DFT results

Be1 O9 Si4 [Aem2] was studied in r2SCAN, where its net magnetic moment equals 0.00 μB/atom.

Within r²SCAN+rVV10, the (110) face of cesium lead indium bromide (Cs6Pb5InBr18) [P-1] is found to have a surface energy of 0.24 J/m2.

Within r2SCAN, lithium aluminum antimonide (Li3AlSb2) [I-42d] is found to have a computed least direct gap of 1.37 eV.

Within r2SCAN, barium ruthenium rhodium germanide (BaRuRhGe2) [I-4m2] is found to have a formation energy of -0.69 eV/atom.

Within r2SCAN, the (102) face of ordered Hg0.75Zn0.25S [I-42m] is found to have a surface energy of 0.31 J/m2.

yttrium indium oxide (Y2In4O9) [P-3c1] was studied in r2SCAN, where its formation energy equals -2.48 eV/atom.

ZnO (zinc oxide) [Cmmm] was studied in r2SCAN, where its computed least direct gap equals 1.14 eV. In experiments on ZnO (P63mc), the band gap is 3.2 eV (bulk).

Ti4AlSn2N2 [P-6m2] was studied in r2SCAN, where its bulk modulus equals 129 GPa.

Within r²SCAN+rVV10, the (211) face of Be10 Ge3 Te16 [P-43n] (remark: may be polar) is found to have a surface energy of 0.67 J/m2.

tantalum selenide (Ta3Se4) [P63/m] was studied in r2SCAN, where its elongation of the equilibrium shape equals 1.32, its flatness of the equilibrium shape equals 1, its share of the equilibrium shape on its main form of face equals 47 %, its mean surface energy of the equilibrium shape equals 0.68 J/m², its formation energy of a 5 nm particle equals -0.721 eV per atom and its sphericity of the equilibrium shape equals 0.93.

lead zirconium oxide (PbZrO4) [P2/c] was studied in HSE06, where its computed least direct gap equals 3.45 eV.

copper indium telluride (CuIn5Te8) [P-42m] was studied in r²SCAN+rVV10, where its formation energy equals -0.40 eV/atom.

iron tantalum silicide (Fe2TaSi) [Fm-3m] was studied in r2SCAN, where its formation energy equals -0.29 eV/atom.

NaLiCd2Al2F12 [I41/acd] was studied in r²SCAN+rVV10, where its density equals 4.28 g/cm³, its energy above competing phases equals 50 meV/atom and its cohesive energy equals 4.55 eV/atom.

Within r2SCAN, Be1 Li5 O8 Si1 V1 [P-42m] is found to have a shear modulus of 56 GPa and a Young's modulus of 141 GPa.

radium scandium oxide (RaScO3) [Pm-3m] was studied in r2SCAN, where its shear modulus equals 53 GPa and its Young's modulus equals 140 GPa.

Within HSE06, thorium tin oxide (Th2SnO5) [P21/m] is found to have a computed band gap of 2.11 eV.

Ge (germanium) [P43212] was studied in the study of doping limits (r²SCAN, against HSE06's band edges), where its n-type doping limit below the conduction-band bottom equals -0.51 eV, its p-type doping limit above the valence-band top equals -0.33 eV and its lower doping limit equals -0.51 eV.

sodium tungsten oxide (NaWO3) [R-3c] was studied in r2SCAN, where its net magnetic moment equals 0.00 μB/atom.

Within r²SCAN+rVV10, calcium dysprosium oxide (CaDy2O4) [Fd-3m] is found to have a formation energy of -3.69 eV/atom.

A neutral O monovacancy (V_O) in PbB2O4 (lead metaborate) [R3c] was studied in r2SCAN, where its change of the net moment by a vacancy equals 0.00 μB.

CsPt3In4Ga [P6/mmm] was studied in r²SCAN+rVV10, where its net magnetic moment equals 0.00 μB/atom.

The (112) face of hafnium tungsten silicide (HfWSi) [Pnma] was studied in r2SCAN, where its work function equals 4.31 eV.

Within r²SCAN+rVV10, TlCdF3 (thallium cadmium fluoride) [P4/nmm] is found to have a density of 7.59 g/cm³, an energy above competing phases of 21 meV/atom and a cohesive energy of 3.50 eV/atom. As measured, TlCdF3 (perovskite (cubic), Pm-3m) has a density of 7.309 g/cm³ (298 K, X-ray).

Within OFR2, As3 Ir1 Ni3 Se5 [P1] is found to have a volume of 16.8 Å³/atom.

Within DD-RSH-CAM with spin-orbit coupling, Ge2 O6 Ti1 [C2/c] is found to have a computed excess of the least direct gap over the band gap by DD-RSH-CAM of 0.08 eV.

Co8 O32 S7 W1 [Cmm2] was studied in r²SCAN+U, where its net magnetic moment equals 0.00 μB/atom.

The (02-21) face of cobalt aluminum germanide (Co2Al2Ge) [P-3m1] (no spin) was studied in r2SCAN, where its surface energy equals 1.86 J/m2.

LiCa2YMg2S6 [C2/m] was studied in r²SCAN+rVV10, where its volume equals 20.0 Å³/atom.

Within r²SCAN+rVV10, Nd1 P2 S7 Tl1 [P21/c] (remark: 4f moments left out) is found to have a net magnetic moment of 0.00 μB/atom.

samarium yttrium vanadium oxide (SmYV2O6) [P21/m] was studied in HSE06 (remark: 4f levels left out), where its computed least direct gap equals 2.56 eV and its computed band gap with spin-orbit coupling equals 2.51 eV.

tantalum platinum gallium carbide (Ta3PtGa2C) [Fd-3m] was studied in r2SCAN, where its formation energy equals -0.68 eV/atom.